Simulation summary

## ordered Sc0.2In0.6Ga0.2N(11-20) slab in R3m, film thickness 6.9 Å
AM05 results
ionization energy: 4.6 eV

## Sc5Ir4In in P4/mmm
DFT-HSE06 results
calculated band-gap energy: 0.0 eV

## Pt3NiO8 in R-3m, sheet, thickness of 2 layers
DFT-PBEsol results
calculated band-gap energy: 0.6 eV

## Ag2SiSeTe2 in Cmc21
HISS results
effective mass of electrons: 0.16 m₀

## Mg3Y3PtPd2 in P31m, neutral Y vacancy, 54-atom cell, from the pure elements
DFT-PBEsol results
defect formation enthalpy ΔH_f: 2.7 eV

## Ba6Ru2N6O in R-3
DFT-HSE06 results
remark: doubtful: the cells may be in different spin or electronic states, so their differences needn't come from the stated change
average volume per atom: 21 Å^3/atom

## Nb4InGaC2 in P-6m2, neutral C vacancy, 32-atom cell
DFT-r2SCAN results
mean outward NN displacement Δr around the defect: -0.024 angstrom
maximum atomic displacement in the host lattice: 0.048 angstrom

## Be3Mn4Si3O12S in P-43n
PET-OMat-S (machine-learned potential) results
remark: not the ground state
bulk modulus: 110 GPa
expt.: bulk modulus = 111 GPa (helvite, single crystal, single-crystal compression)

## Sr2Pd2SiGe5 in Amm2
DFT-PBEsol results
enthalpy of formation: -0.6 eV/atom

## MoCoNi2Si5 in I-4m2
DFT-HSE06 results
average DOS within approximately ±0.4 eV of the Fermi level: 0.276 states/eV per atom

## Pd2Ag7 in P-31m, (0001) surface, 13.9 Å film
DFT-PBEsol results
γ_surf: 1.0 J m-2

## ordered W0.25Mo0.75Se2 in Imm2, neutral W-on-Mo antisite (W_Mo) (site 2 of 2), relative to the pure elements, supercell of 24 atoms
rVV10 results
defect formation enthalpy ΔH_f: 0.4 eV

## KBr2(010) slab in C2/m, film thickness 4.9 Å
TASK results
calculated band-gap energy: 3.0 eV

## Hf3C2Si in P63/mmc, Mo-on-Hf substitution (Mo_Hf) (3-fold site), 1 out of 18
r²SCAN+D3(BJ) results
average DOS within approximately ±0.4 eV of the Fermi level: 0.273 states/eV per atom

## Ni3Sn-type Ni3In, Mg-on-Ni substitution (Mg_Ni), 1 out of 18
DFT-PBEsol results
energy of substitution: -0.2 eV

## ordered ZnS0.6Se0.4 in R3m, P-on-S substitution (P_S) (site 2 of 3), P doping level: 16.7%
DFT-PBEsol results
remark: doubtful
calculated largest gap near E_F: 0.320 eV